First-principles data

Within PBEsol, TaSi3C4 (space group Pm) (at 3 GPa) is found to have a lattice parameter along the a axis of 5.254 Å, a unit-cell parameter b of 2.800 Å, a c-axis lattice parameter of 6.603 Å, a mass density of 5.580 g cm⁻³ and a mean distance to the closest neighbouring atom of 1.776 Å.
trigonal Hf1 S4 Se4 Sn2 Zr1 (space group P3m1) was studied in rev-vdW-DF2, where its lattice parameter along the a axis equals 3.741 Å, its c-axis lattice parameter equals 24.28 Å, its mass density equals 5.369 g cm⁻³ and its mean distance to the closest neighbouring atom equals 2.643 Å.